| Formula | Case | Theory | Remark | Result |
|---|---|---|---|---|
| SiH3(NMe2) adsorbed on bare θ-TaN(0001), ending in Ta | coverage 1.12 × 10¹⁴ cm⁻², molecular state | r2SCAN+rVV10 | the surface is metastable, as it has a lower form; at best metastable, as a reacted form is lower in r2SCAN+rVV10 | Q_Bader(adsorbate), net -0.94 e; change in work function on adsorption (ΔΦ) -0.98 eV |
| SiCl2N(CH3)2 adsorbed on Si-terminated t-WSi2(112) | - | rev-vdW-DF2 | - | adsorbate net charge from Bader charge analysis -0.50 e; ΔΦ (after minus before adsorption) at one adsorbate per 1.24 nm² -0.48 eV; highest harmonic wavenumber of the adsorbate 3049 cm-1 |
| SiH4 adsorbed on GaAs(100)-(2×2), ending in As-S pairs | coverage 0.78 × 10¹⁴ cm⁻², molecular state | r2SCAN+rVV10 | - | Q_Bader(adsorbate), net 0.00 e; vacuum level shift upon adsorption -0.13 eV |
| CoCp2 adsorbed on bare Si0.5Ge0.5(100), with buckled dimers (p(2×2)) | coverage 0.82 per nm², intact | r2SCAN+rVV10 | partly dissociated, with a bond stretched by over 18%; one random arrangement of the alloy | Q_Bader(adsorbate), net -0.40 e; vacuum level shift upon adsorption -0.73 eV; magnitude of the net Hirshfeld spin moment on the adsorbate 1.02 Bohr magnetons |